We ran TASK on thallium zinc indium chloride (TlZnInCl₆) (space group P312) (remark: doubtful) and found that its average electron effective mass is 1.51 m_0.